Calculated properties

Formula & Space group & Method & Result \\
\hline
monoclinic manganous acid (MnO(OH)2) & Cc & r²SCAN+U & max. atomic moment 2.46 μB; magnetic polarization J 0.00 T; energy gain of the FM state over the most stable alternative spin configuration -14.1 meV per magnetic atom \\
tetragonal sodium lanthanum disulfide (NaLaS2) & I41/amd & r2SCAN meta-GGA & E_form -2.13 eV/atom \\